{"compound": "zinc-blende GaAs", "space_group": "F-43m", "system": "Si on Ga's site next to a vacancy of As, charge +1, spin 1/2, about Cs symmetry, nucleus: Ga with 4 As at 2.44 to 2.49 Å, 4.04 Å from the atom with the most spin", "method": "DD-PBE0 on HSE06 geometries", "remark": "this charge is never the stable one", "spin-up minus spin-down electron count in the atom's Voronoi cell [electrons]": 0.025}
{"compound": "monoclinic ZrO₂", "system": "Pd replacing Zr, charge -3, spin 1/2, about C1 symmetry, nucleus: Zr with 7 O at 1.96 to 2.31 Å, 3.69 Å from the atom with the most spin", "method": "r2SCAN on HSE06 geometries", "spin-up minus spin-down electron count in the atom's Voronoi cell [electrons]": 0.011}
{"compound": "4H-SiC", "space_group": "#186", "system": "Mg-O pair (Mg_Si–O_C), 4H polytype, charge -1, spin 1/2, on the hexagonal site of C and the quasi-cubic site of Si, about Cs symmetry, nucleus: Si with 3 C at 1.84 Å, with the most spin", "method": "PBEsol on HSE06 geometries", "spin-up minus spin-down electron count in the atom's Voronoi cell [electrons]": 0.292}
{"compound": "monoclinic HfO₂", "system": "Y-H pair (Y_Hf–Hᵢ), charge +1, spin 1/2, about C1 symmetry, nucleus: Y with 7 O at 2.16 to 2.39 Å, part of the defect, 2.39 Å from the atom with the most spin", "method": "DFT-HSE06", "spin-up minus spin-down electron count in the atom's Voronoi cell [electrons]": -0.004, "Ns↑ − Ns↓ in the atom's PAW sphere [electrons]": -0.001, "l = 1 component of the spin population in the atom's PAW sphere [electrons]": -0.003, "d contribution to the site's PAW-sphere spin magnetisation [electrons]": -0.005}
{"compound": "zinc-blende SiGe", "system": "Zn replacing Si, an ordered alloy, charge 0, spin 1, about C3v symmetry, nucleus: Ge with 4 Si at 2.40 to 2.41 Å, 3.91 Å from the atom with the most spin, mean of 6 alike", "method": "PBEsol on HSE06 geometries", "remark": "probably depends on the cell's size", "spin-up minus spin-down electron count in the atom's Voronoi cell [electrons]": 0.024}
{"compound": "HfSiO4", "space_group": "I41/amd", "system": "N on O's site next to N on O's site, charge -1, spin 1/2, about C1 symmetry, nucleus: Hf with 7 O at 2.11 to 2.29 Å and 1 N at 2.14 Å, 2.14 Å from the atom with the most spin", "method": "r2SCAN on HSE06 geometries", "remark": "this charge is never the stable one", "spin-up minus spin-down electron count in the atom's Voronoi cell [electrons]": 0.000}
{"compound": "beta-Ga2O3", "space_group": "C2/m", "system": "Os on Ga's site, charge +2, spin 3/2, on the Ga site with 6 O at a mean 2.00 Å, about Cs symmetry, nucleus: Os with 6 O at 1.92 to 2.00 Å, part of the defect and with the most spin", "method": "DFT-HSE06", "spin-up minus spin-down electron count in the atom's Voronoi cell [electrons]": 2.091, "Ns↑ − Ns↓ in the atom's PAW sphere [electrons]": 0.114, "l = 1 component of the spin population in the atom's PAW sphere [electrons]": 0.016, "d contribution to the site's PAW-sphere spin magnetisation [electrons]": 2.116, "f component of the site's PAW-sphere spin magnetisation [electrons]": -0.019}
{"compound": "diamond-cubic Ge", "system": "Sb-vacancy pair (Sb_Ge–Vac_Ge), at the measured lattice, charge -2, spin 1/2, about Cs symmetry, nucleus: Ge with 3 Ge at 2.48 to 2.53 Å, with the most spin, mean of 2 alike", "method": "r2SCAN on HSE06 geometries", "remark": "probably depends on the cell's size", "spin-up minus spin-down electron count in the atom's Voronoi cell [electrons]": 0.142}
{"compound": "HfZrO₄", "space_group": "#7", "system": "La-Si pair (La_Hf–Si_Hf), polar orthorhombic phase, Hf and Zr in alternate (001) planes, charge 0, spin 1/2, about C1 symmetry, nucleus: La with 8 O at 2.32 to 2.91 Å, part of the defect, 4.56 Å from the atom with the most spin", "method": "PBEsol on HSE06 geometries", "remark": "a lower, rearranged state exists", "spin-up minus spin-down electron count in the atom's Voronoi cell [electrons]": 0.009}
{"compound": "C", "space_group": "Fd-3m", "system": "Mo on C's site, charge 0, spin 1, about Td symmetry, nucleus: C with 4 C at 1.52 to 1.55 Å, 3.93 Å from the atom with the most spin, mean of 12 alike", "method": "r2SCAN on HSE06 geometries", "spin-up minus spin-down electron count in the atom's Voronoi cell [electrons]": 0.004}
{"compound": "Si-I", "system": "S-F pair (S_Si–Fᵢ), charge 0, spin 1/2, about Cs symmetry, nucleus: F with 1 Si at 1.62 Å, part of the defect, 3.24 Å from the atom with the most spin", "method": "DFT-HSE06", "remark": "probably depends on the cell's size; sensitive to the k-mesh", "spin-up minus spin-down electron count in the atom's Voronoi cell [electrons]": 0.017}
{"compound": "rutile SnO₂", "space_group": "#136", "system": "Al-Zn pair (Al_Sn–Zn_Sn), charge -2, spin 1/2, about Cs symmetry, nucleus: Sn with 6 O at 2.06 to 2.10 Å, 3.56 Å from the atom with the most spin", "method": "DD-PBE0 on HSE06 geometries", "spin-up minus spin-down electron count in the atom's Voronoi cell [electrons]": 0.000}